Simulation summary

lone Ti ad-atom on Rh(100); RPBE (remark: the same calculation in r2SCAN+rVV10 missed its lab check on barriers); E_d (hopping, easiest direction): 0.670 eV; E_exch, barrier for swapping with a top-layer atom: 1.088 eV